Q: What does optB88-vdW//r2SCAN+rVV10 give for the reaction EtI → C2H4* + I* + H* (in which further bonds part too; EtI = iodoethane) on bare tungsten(110) (1.13 nm² periodic slab model) (remark: not checked against measurements; other bonds change too)?
A: The reaction energy to the adsorbed products, relative to the separated reactants is -3.73 eV.

Task: estimate the r2SCAN+rVV10 result for Y-substituted wurtzite AlN (8.33% cation-site substitution) ((0001) film, equibiaxial strain +2%, one SQS realization, cell contents Al44Y4N48) (remark: this method missed its lab check).
Answer: electromechanical coupling coefficient k_t² 14.0 %

Q: What does harmonic transition-state theory on optB88-vdW//rev-vdW-DF2 give for surface decomposition of SiClF* to SiF* + Cl* on the Si termination of TiSi2(111) in the C54 phase (remark: the same calculation in rev-vdW-DF2 missed its lab check on barriers; the saddle has no imaginary mode on a rigid slab; the surface itself rearranges)?
A: The log10 of the forward rate constant in s⁻¹ at 200 °C is 6.2, the log10 of the forward rate constant in s⁻¹ at 300 °C is 7.3, the log10 of the forward rate constant in s⁻¹ at 400 °C is 8.0 and the log10 kb (s⁻¹ per site, unit coverages) at 300 °C is 10.6.

Task: estimate the PBEsol ΔSCF on r2SCAN+rVV10 geometries result for a surface Hf atom (bonded to 6 O, and to F of the adsorbate; 0.8 Å below the adsorbate-free surface's top heavy atom) beside intact adsorbed MoF6 on bare monoclinic HfO2(-111) (coverage 0.76 per nm²) (remark: its lab check passed, but had no case like this; its calibration, in a metal, may not carry over; at best metastable, as a reacted form is lower; less sure for a transition metal in a compound).
Answer: binding energy Eb of the hafnium 4f7/2 level with respect to the vacuum level of the surface without adsorbates (calibrated to one measured line) 21.20 eV